Computed values

When monoclinic (P21/c) ZrO2 with Ge on 6.25% of the cation sites and uncompensated vacancies on 1.56% of the O sites (stress-free, one quasi-random Zr30Ge2O63 cell) is calculated with DFT (LDA) (remark: not checked against measurements), the energy relative to the polar Pca21 phase is -35.5 meV per formula unit.